DFT results

We ran optPBE-vdW on the (010) Cd2MgS3 surface (space group Cmc2_1) (3.5 Å film) and found that its electron affinity is 3.67 eV.

We ran DFT-PBEsol on the (11-20) N2ScTa surface (space group P6_3/mmc) (6.1 Å film) and found that its electron affinity is 3.51 eV.

We ran TASK on a sheet of S4SnZr (space group P2_1/m) (2 layers) and found that its electron affinity is 5.04 eV.

We ran SOGGA on the (110) surface of Cd3ZnTe4 (space group Pmc21) (8.6 Å film) and found that its electron affinity is 3.79 eV.

When the (110) PoZn surface (space group F-43m) (20.0 Å film) is calculated with DFT-PBEsol, the electron affinity is 4.29 eV.

When the (010) FO7Ta3 surface (space group Cmmm) (16.0 Å film) is calculated with DFT-r2SCAN, the electron affinity is 3.04 eV.

We ran DFT-HSE06 on the (010) surface of Pb3SSe2 (space group P21/m) (8.5 Å film) and found that its electron affinity is 3.19 eV.

When the (001) O6Rh2W surface (space group P4_2/mnm) (13.5 Å film) is calculated with DFT-HSE06 (remark: doubtful: this k-mesh is coarse for a metal), the electron affinity is 3.67 eV.

When the (010) Al3Ga2P3Sb2 surface (space group Imm2) (10.1 Å film) is calculated with DFT-r2SCAN, the electron affinity is 4.38 eV.

When the (110) ordered Sn0.5Ge0.5O2 surface (space group I4_1md) (9.2 Å film) is calculated with DFT-r2SCAN, the electron affinity is 5.98 eV.

When the (10-10) α-F3Ga surface (7.2 Å film) is calculated with DFT-PBEsol, the electron affinity is 5.52 eV.

When the (010) Ag2GeK2Se4 surface (space group Fddd) (13.7 Å film) is calculated with SG4, the electron affinity is 3.58 eV.

We ran HSE06+D3(BJ) on a sheet of BrDyS (space group Pmmn) (1 layer) (remark: doubtful: this k-mesh is coarse for a metal) and found that its electron affinity is 3.74 eV.

We ran DFT-PBEsol on the (001) Ca2N3P surface (space group Cmce) (5.6 Å film) and found that its electron affinity is 1.88 eV.

We ran r2SCAN+rVV10 on the (100) PbSe5Sr4 surface (space group I4/m) (9.8 Å film) and found that its electron affinity is 2.05 eV.

When the (11-20) surface of Ga4AlP3As2 (space group R3m) (7.8 Å film) is calculated with DFT-PBEsol, the electron affinity is 4.23 eV.

When the (11-20) surface of Al2NP (space group R3m) (8.7 Å film) is calculated with DFT (LDA), the electron affinity is 4.44 eV.

We ran DFT-PBEsol on the (010) PbS surface (space group P2_1/m) (4.0 Å film) and found that its electron affinity is 3.17 eV. When PbS (Fm-3m) is measured, the electron affinity is 4.6 eV (300 K).

When the (110) surface of Ag2ClBr (space group I-42d) (8.5 Å film) is calculated with DFT-PBEsol, the electron affinity is 4.73 eV.

We ran optB88-vdW on the (001) AgSe2Y surface (space group P2_12_12_1) (6.8 Å film) and found that its electron affinity is 4.09 eV.

When the (010) O2Sr surface (space group C2/c) (7.6 Å film) is calculated with HISS, the electron affinity is 1.01 eV.

We ran rev-vdW-DF2 on the (010) As4In2Sr3 surface (space group C2/m) (8.7 Å film) and found that its electron affinity is 3.45 eV.

We ran HISS on the (100) surface of KLiCu2Cl4 (space group I222) (12.7 Å film) and found that its electron affinity is 2.38 eV.

We ran HSE06+D3(BJ) on a sheet of InGaSe3 (space group C2/m) (1 layer) and found that its electron affinity is 4.69 eV.

We ran DFT (LDA) on a sheet of Tl2O (space group R-3m) (1 layer) and found that its electron affinity is 4.30 eV.

When the (10-10) LuNaO2 surface (space group R-3m) (3.8 Å film) is calculated with DFT-HSE06, the electron affinity is 2.45 eV.

When the (100) AsBiCa2Cd surface (space group Cmc2_1) (8.9 Å film) is calculated with DFT (LDA), the electron affinity is 3.71 eV.

We ran DFT-r2SCAN on the (110) MgN2Sn surface (space group I-42d) (3.4 Å film) and found that its electron affinity is 4.11 eV.

We ran DFT-PBEsol on the (10-10) BiF6Mo surface (space group R-3) (4.9 Å film) and found that its electron affinity is 3.74 eV.

We ran DFT (LDA) on the (110) surface of BaSrAgBi (space group F-43m) (5.7 Å film) and found that its electron affinity is 2.33 eV.

When the (10-10) F6Tl2Zr surface (space group P-3m1) (15.8 Å film) is calculated with vdW-DF3-opt2, the electron affinity is 2.43 eV.

When the (100) ordered Mg0.75Zn0.25O surface (space group Imm2) (7.0 Å film) is calculated with mBEEF, the electron affinity is 2.62 eV.